Computed values

[r2SCAN+rVV10] bare anatase TiO2(101), surface Ti atom (bonded to 5 O, and to Cl of the adsorbate; 0.6 Å below the adsorbate-free surface's top heavy atom) beside reacted SiHCl3 (split into Cl2HSi (on O and Ti) and Cl (on Ti)), coverage 0.86 per nm² (remark: other products may be lower): Ti-O bond length (min) = 1.89 Å, maximum bond distance r_max(Ti–O) = 2.17 Å, surface–adsorbate Ti–Cl bond length = 2.28 Å